| Compound | Space group | Case | Method | Theoretical largest gap near E_F [eV] | Theoretical energy gap between occupied and unoccupied states [eV] |
|---|---|---|---|---|---|
| monoclinic Mg2Zn4S3Se3 | Pm, monoclinic | neutral selenium vacancy (site 2 of 3), 24 atoms/cell | AM05 | 1.565 | 1.565 |